crystal & symmetry & case & method & remark & E_surf [J/m^2] & expt. \\
\hline
hcp platinum & P6₃/mmc & (101̄0) slab, t_film = 7.2 Å & MEAM (force field) & - & 1.4 & Pt (Fm-3m): mean surface energy 2.28 J/m² (solid at melting point) \\
AuCd & R3̄m & (112̄0) slab, t_film = 9.0 Å & PET-OMat-S (machine-learned potential) & - & 0.5 & - \\
Ga₂AlP₃ & Imm2 & (010) slab, t_film = 11.7 Å & r2SCAN+D3(BJ) & - & 1.0 & - \\
ordered Ga₀.₅Al₀.₅As₀.₅Sb₀.₅ & P3m1 & (112̄0) slab, t_film = 6.3 Å & PET-OMAD-S (machine-learned potential) & - & 0.5 & - \\
auric oxide & Fdd2 & (010) slab, t_film = 9.6 Å & SevenNet-0 (machine-learned potential) & - & 0.7 & - \\
GaAl₂As₃ & P3m1 & (112̄0) slab, t_film = 8.0 Å & PBEsol & - & 0.8 & - \\
Ta₂Ga₃ & P4/m & (100) slab, t_film = 22.4 Å & PET-MAD-S 1.6 (machine-learned potential) & - & 1.7 & - \\
Hf₂RuNi & P4/mmm & (110) slab, t_film = 6.7 Å & PBEsol & - & 2.0 & - \\
Te₈Se & C2 & (100) slab, t_film = 7.4 Å & PBE & doubtful: it includes the strain energy of another functional's geometry & 0.1 & - \\
chromium monophosphide & P6₃/mmc & (112̄0) slab, t_film = 9.1 Å & PBEsol & doubtful: it includes the strain energy of another functional's geometry & 2.2 & - \\
MoN & P63/mmc & (11-20) surface, 7.1 Å film & vdW-DF-cx & doubtful: it includes the strain energy of another functional's geometry & 3.0 & - \\
TaWSi₄ & Cmmm & (010) slab, t_film = 4.0 Å & PBE & doubtful: it includes the strain energy of another functional's geometry & 2.3 & - \\
ordered In₀.₅Ga₀.₅N & I4̄2d & (110) slab, t_film = 6.8 Å & RPBE & doubtful: it includes the strain energy of another functional's geometry & 1.3 & - \\
Au₂In₃Sn & R3̄m & (101̄1) slab, t_film = 4.0 Å & vdW-DF-C09 & doubtful: it includes the strain energy of another functional's geometry & 0.9 & - \\
orthorhombic zirconium ruthenium phosphide & - & (010) slab, t_film = 7.7 Å & PET-MAD-S 1.6 (machine-learned potential) & - & 2.5 & - \\
RuNbO₄ & Cmmm & (100) slab, t_film = 13.0 Å & optB88-vdW & doubtful: it includes the strain energy of another functional's geometry & 1.3 & - \\
GaAlO₃ & R3̄ & (0001) slab, t_film = 4.5 Å & PBEsol & doubtful: it includes the strain energy of another functional's geometry & 1.5 & - \\
zinc silicon nitride & R3̄m & (112̄0) slab, t_film = 4.2 Å & RPBE & doubtful: it includes the strain energy of another functional's geometry & 2.3 & - \\
ordered In₀.₂Ga₀.₄Al₀.₄Sb & R3m & (112̄0) slab, t_film = 4.4 Å & PBE+D3(BJ) & doubtful: it includes the strain energy of another functional's geometry & 0.6 & - \\
Cu3Ti-type Cu₃Sn & - & (100) slab, t_film = 8.5 Å & LDA & doubtful: it includes the strain energy of another functional's geometry & 1.5 & - \\
InTaS2Se2 & P21/c & (001) surface, 12.7 Å film & PBEsol & - & 0.2 & - \\
TiMoC & P3m1 & (112̄0) slab, t_film = 7.5 Å & PET-OMat-S (machine-learned potential) & - & 3.0 & - \\
NbW₄ & I4/mmm & (110) slab, t_film = 9.0 Å & PBEsol & - & 3.4 & - \\
copper gallium disulfide & Pmn2₁ & (100) slab, t_film = 3.8 Å & PW91 & doubtful: it includes the strain energy of another functional's geometry & 0.3 & - \\
Ga₅N₂P₂As & R3m & (112̄0) slab, t_film = 3.6 Å & PBE & doubtful: it includes the strain energy of another functional's geometry & 0.2 & - \\
thortveitite-type Cd2As2O7 & C2/m & (110) surface, 5.5 Å film & PBEsol & - & 0.6 & - \\
CoNiCuSn & P2₁/m & (010) slab, t_film = 6.4 Å & MACE-MPA-0 (machine-learned potential) & - & 1.1 & - \\
HfCoSi & F4̄3m & (110) slab, t_film = 4.0 Å & PET-OMat-S (machine-learned potential) & - & 1.6 & - \\
ordered RuP₀.₅As₀.₅ & Pmc2₁ & (010) slab, t_film = 19.4 Å & PBE & - & 1.9 & - \\
YVO4 & I41/amd & (110) surface, 10.1 Å film & RPBE & doubtful: it includes the strain energy of another functional's geometry & 0.5 & - \\
Si2CGe & R3m & (11-20) surface, 5.1 Å film & PBEsol & doubtful: it includes the strain energy of another functional's geometry & 0.8 & - \\
ordered Ge₀.₅Si₀.₅O₂ & Cmmm & (010) slab, t_film = 12.4 Å & PBE & - & 0.8 & - \\